First-principles data

With HSE06, we obtain for a neutral Mg-on-Pt antisite (next to 4 Mg and 5 Sc) in MgSc3Pt2 [Pmc21] (24-atom cell) a N(E) within ~0.4 eV of EF of 0.590 states/eV per atom.
Calculations on a V_Rh (q = 0) center in cubic Laves phase Rh2Pu (24-atom simulation cell) with PBEsol yield a N(E) within ~0.4 eV of EF of 2.264 states/eV per atom, a spin polarization near the Fermi level of 75.29 %, a net μ_spin per cell of 38.47 Bohr magnetons and a maximum atom-resolved spin moment of 4.776 Bohr magnetons.
Calculations on hexagonal vanadium disilicide with r²SCAN yield a N(E) within ~0.4 eV of EF of 0.441 states/eV per atom.
With r2SCAN-L, we obtain for Fe2SSe [P4mm] a N(E) within ~0.4 eV of EF of 0.688 states/eV per atom.
With HSE06, we obtain for a Ni_Pt center (site 2 of 2) in Pt6WV [P-6m2] (1 out of 18) a N(E) within ~0.4 eV of EF of 0.431 states/eV per atom.
With PBEsol, we obtain for a Pt_Ag center (next to 3 La and 6 Mg) in AgLaMg [P31m] (1 out of 9) a N(E) within ~0.4 eV of EF of 0.966 states/eV per atom.
With HSE06, we obtain for Ni3RuTi4Si4 [Pm] a N(E) within ~0.4 eV of EF of 0.454 states/eV per atom.
With PBEsol+D3(BJ), we obtain for Lu substituting for La in LiLaSn2 [Cmcm] (25% Lu) (remark: doubtful: the cells may differ in a second way, such as a distortion that only some of them made, so their differences needn't come from the stated change) a N(E) within ~0.4 eV of EF of 0.299 states/eV per atom.
Calculations on a Ga_Mg (q = 0) center (next to 1 Ga, 10 Mg and 1 Mn) in GaMnMg14 [P-6m2] (48-atom simulation cell) with SCAN yield a N(E) within ~0.4 eV of EF of 0.384 states/eV per atom, a spin polarization near the Fermi level of -14.72 % and a maximum atom-resolved spin moment of 4.123 Bohr magnetons.
Calculations on a Mn_Co center (site 4 of 4) in CuCo2Ru [R3m] (6.25% Mn-doped) with PBEsol (remark: doubtful) yield a N(E) within ~0.4 eV of EF of 1.156 states/eV per atom, a spin polarization near the Fermi level of -15.53 %, a net μ_spin per cell of 16.95 Bohr magnetons and a maximum atom-resolved spin moment of 2.534 Bohr magnetons.
Calculations on a V_Sb (q = 0) center (site 1 of 2) in In3NPSb [Cm] (36-atom simulation cell) with HISS yield a N(E) within ~0.4 eV of EF of 0.068 states/eV per atom.
Calculations on a Se_Br center in ScIBr [P2_1/m] (1 out of 8) with MS-PBEl yield a N(E) within ~0.4 eV of EF of 0.652 states/eV per atom.
Calculations on Pt4ThLaSi4 [C2/m] with PBEsol yield a N(E) within ~0.4 eV of EF of 0.576 states/eV per atom.
With PBEsol, we obtain for an Ag_Rh center in InCuPdRh [F-43m] (1 out of 8) a N(E) within ~0.4 eV of EF of 0.324 states/eV per atom.
With PBEsol, we obtain for ordered Ba0.25Sr0.75AgAs0.5Sb0.5 [Cm] a N(E) within ~0.4 eV of EF of 0.139 states/eV per atom and an energy of mixing ΔE_mix (reference states: Ba2Ag2AsSb and Sr2Ag2AsSb, both in space group P-6m2) of 2.645 meV/atom.
Calculations on BaLa4Mg [P4/mmm] with PBEsol yield a N(E) within ~0.4 eV of EF of 1.326 states/eV per atom.
With r2SCAN+SOC, we obtain for a V_Au (q = 0) center in InAu2Sr [P6_3/mmc] (32-atom simulation cell) a N(E) within ~0.4 eV of EF of 0.456 states/eV per atom.
Calculations on Al3Ru6NbTi2 [P-3m1] with r²SCAN yield a N(E) within ~0.4 eV of EF of 0.688 states/eV per atom.
With PBEsol, we obtain for AlAg2Te3 [Cc] a N(E) within ~0.4 eV of EF of 0.458 states/eV per atom.
With BEEF-vdW, we obtain for a Ge_Al center (next to 6 Al, 2 Pt and 6 Rh) in Al6PtRh5 [C2/m] (1 out of 18) a N(E) within ~0.4 eV of EF of 0.341 states/eV per atom.
Calculations on Pd5TiSi [P4/mmm] with r²SCAN yield a N(E) within ~0.4 eV of EF of 0.537 states/eV per atom.
Calculations on an Ag_Au center (site 1 of 4) in Sn3In3Au4 [P3m1] (1 out of 12) with HSE06 yield a N(E) within ~0.4 eV of EF of 0.324 states/eV per atom.
With HSE06, we obtain for CuMn3O4 [Fmmm] a N(E) within ~0.4 eV of EF of 0.099 states/eV per atom, a spin polarization near the Fermi level of -96.72 % and a maximum atom-resolved spin moment of 3.139 Bohr magnetons.
With HSE06, we obtain for a Li_Zn center in GaZn2La3 [P4/mmm] (1 out of 8) a N(E) within ~0.4 eV of EF of 0.736 states/eV per atom.
Calculations on a neutral O interstitial in Ta2NbN3 [P63/mmc] (48-atom cell) with PBEsol yield a N(E) within ~0.4 eV of EF of 0.276 states/eV per atom.
With optB88-vdW, we obtain for GaCu3 [Pmmn] a N(E) within ~0.4 eV of EF of 0.289 states/eV per atom.
Calculations on a C_i (q = 0) center in Al3CuRu2 [P4/nmm] (24-atom simulation cell) with r²SCAN yield a N(E) within ~0.4 eV of EF of 0.348 states/eV per atom.
Calculations on Al9Sc2Mg [P4/mmm] with rVV10 yield a N(E) within ~0.4 eV of EF of 0.386 states/eV per atom.
With PBEsol, we obtain for BiZrHf [Pnma] a N(E) within ~0.4 eV of EF of 0.777 states/eV per atom, a G_VRH of 41.47 GPa, an E_Hill of 110.3 GPa, a Poisson's ratio (Hill) of 0.330, a polycrystalline longitudinal sound velocity of 3.755 km/s and a shear sound speed (polycrystalline) of 1.890 km/s.
With vdW-DF-cx, we obtain for NbVRh2In [I4mm] (remark: doubtful: the average over energy may be far from the value at the Fermi level itself, and can even change the other way) a N(E) within ~0.4 eV of EF of 0.828 states/eV per atom.
Calculations on a Sb_Se center (site 4 of 4) in Pt2SnTiSe8 [P-1] (1 out of 16) with HSE12s yield a N(E) within ~0.4 eV of EF of 0.182 states/eV per atom.
With PBEsol, we obtain for B substituting for N (site 1 of 5) in Hf3TiN4 [C2/m] (1 in 24) a N(E) within ~0.4 eV of EF of 0.340 states/eV per atom.